Computed values

When Ag₂ZnIn (No. 99) is calculated with r²SCAN, the unscreened free-carrier plasma energy ħω_p is 8.18 eV, the smallest principal value of unscreened ħω_p is 7.66 eV, the first (lowest) plasmon energy is 10.11 eV, the plasmonic quality factor −ε1/ε2 at 633 nm is 1.0, the solar energy absorption of an opaque layer is 20 % and the daylight transmission at 10 nm thickness is 21 %. When C16H14O5 (P-1) is calculated with r²SCAN+rVV10, the enthalpy of formation is -0.23 eV atom⁻¹.